Calculated properties

- TiMnCo4 [F-43m], Al substituting for Co, 1 in 16: GGA-PBEsol density of states within about 0.4 eV of the Fermi level 1.125 states/eV per atom, spin polarisation near the Fermi level -42.35 %, net spin moment of the cell 29.35 μB, largest spin moment on one atom 3.329 μB